r2SCAN meta-GGA predicts that ordered Zr<sub>0.5</sub>Ti<sub>0.5</sub>Si<sub>2</sub> [C2/m, No. 12] (biaxial ε<sub>∥</sub> = +1%, (010) plane) has a cell length a of 14.40 Å, a length of lattice vector b of 3.594 Å, a c of 7.303 Å, a ρ of 4.418 g/cm3, an average nearest-neighbor distance ⟨d<sub>NN</sub>⟩ of 2.523 Å and a minimum first-shell distance around Si of 2.337 Å. DFT (PBEsol) gives ordered In<sub>0.5</sub>Ga<sub>0.5</sub>N [P3m1, No. 156] a harmonic average of the effective mass of holes over crystal directions of 0.140 m_e. LAK gives RbNa<sub>5</sub>S<sub>6</sub> (rubidium sodium sulfide) [Amm2, No. 38] a computed band gap E<sub>g</sub> of 1.5 eV. SevenNet-0 (machine-learned potential) predicts that Mo<sub>4</sub>Cr<sub>2</sub>CN<sub>5</sub> [P3m1, No. 156] (biaxial ε<sub>∥</sub> = -2.4%, (0001) plane) has a cell volume per atom of 9 Å^3/atom. DFT (PBEsol) predicts that Sn<sub>2</sub>Pb<sub>7</sub>Si (tin lead silicide) [R3m, No. 160] (remark: doubtful: it includes the strain energy of another functional's geometry) has a formation energy per atom of 0.3 eV per atom. DFT (PBEsol) gives a sheet of ZrS2 (+0.75% biaxial strain in its plane) (remark: without LO-TO splitting) a highest optical phonon frequency at Γ of 337 cm-1. DFT (PBE) predicts that ordered Hf<sub>0.4</sub>Zr<sub>0.2</sub>Ti<sub>0.4</sub>N [Cm, No. 8] (biaxial ε<sub>∥</sub> = -1.2%, (010) plane) has a cell volume per atom of 11 Å^3/atom. DFT-LDA gives the Ni-Co-Al compound NiCo<sub>2</sub>Al<sub>6</sub> [P4/mmm, No. 123] (under 4 GPa) a cell volume per atom of 14 Å^3/atom.